TaNbC2 [R-3m], (11-20) surface, 6.3 Å film
functional: LDA
surface formation energy: 3.74 J m⁻²

PdTe2 [P-3m1], (10-10) surface, 7.1 Å film
functional: PBE
surface formation energy: 0.26 J m⁻²

cubic LaB6 (1 1 1) [Pm-3m], 9.5 Å film
functional: LDA
remark: doubtful: it includes the strain energy of another functional's geometry
surface formation energy: 1.90 J m⁻²

tetragonal LaNi2P2 (1 0 0) [I4/mmm], 5.9 Å film
functional: PBEsol
remark: doubtful: this method may have relaxed the cell to another structure than the given one
surface formation energy: 1.55 J m⁻²

monoclinic ordered Hf0.5Ti0.5Si (0 1 0) [P21/m], 3.7 Å film
functional: PBE
surface formation energy: 1.88 J m⁻²

orthorhombic Ta2WSi6 (0 0 1) [C222], 13.1 Å film
functional: AM05
remark: doubtful: it includes the strain energy of another functional's geometry
surface formation energy: 2.59 J m⁻²

monoclinic SiGe2N4 (0 1 0) [P21/m], 4.5 Å film
functional: SevenNet-0 (machine-learned potential)
surface formation energy: 2.09 J m⁻²

Ni2In3 [P-3m1], (0001) surface, 10.6 Å film
functional: MACE-MPA-0 (machine-learned potential)
surface formation energy: 0.90 J m⁻²